First-principles data

Au2ZnGa2 in P-3m1 / MACE-MPA-0 (machine-learned potential) / lowest q = 0 optical phonon frequency ν$_{opt}$ (minus sign if imaginary): 36.43 cm-1
isoferroplatinum (FePt$_3$), under uniaxial strain of +3% in the [110] direction, other dimensions fixed / r²SCAN (remark: not the ground state) / lowest q = 0 optical phonon frequency ν$_{opt}$ (minus sign if imaginary): 84.92 cm-1